First-principles data

PET-OMat-S (machine-learned potential) predicts that a (100) slab of tetragonal NbW<sub>8</sub> intermetallic in I4/mmm (thickness t = 14.3 Å) has an E<sub>surf</sub> of 4.0 J/m2.
mBEEF predicts that a (11-20) slab of hexagonal LiBaBi intermetallic in P6<sub>3</sub>/mmc (thickness t = 5.0 Å) (remark: doubtful: it includes the strain energy of another functional's geometry) has an E<sub>surf</sub> of 0.5 J/m2.
SG4 predicts that a (100) slab of tetragonal SrAu<sub>2</sub>ZnSn intermetallic in I-4m2 (thickness t = 4.4 Å) (remark: doubtful: it includes the strain energy of another functional's geometry) has an E<sub>surf</sub> of 0.9 J/m2.
HSE06 predicts that monoclinic lanthanum iron aluminum carbide La<sub>2</sub>Fe<sub>2</sub>Al<sub>2</sub>C (010) in C2/m (thickness t = 6.3 Å) (remark: doubtful: it includes the strain energy of another functional's geometry) has an E<sub>surf</sub> of 1.7 J/m2.
PBEsol gives the (010) surface of LaSbP2 in Cm (7.9 Å film) (remark: doubtful: the cells may differ in a second way, such as a distortion that only some of them made, so their differences needn't come from the stated change) an E<sub>surf</sub> of 0.9 J/m2.
r2SCAN gives rhombohedral magnesium cadmium mercury sulfide MgCdHg<sub>3</sub>S<sub>5</sub> (11-20) in R3m (thickness t = 6.2 Å) an E<sub>surf</sub> of 0.4 J/m2.
r2SCAN gives rhombohedral GaAlAsSb (11-20) in R3m (thickness t = 8.4 Å) an E<sub>surf</sub> of 0.6 J/m2.
HSE06 predicts that orthorhombic Cu<sub>2</sub>SiSSe<sub>2</sub> (100) in Cmc2<sub>1</sub> (thickness t = 17.0 Å) has an E<sub>surf</sub> of 0.1 J/m2.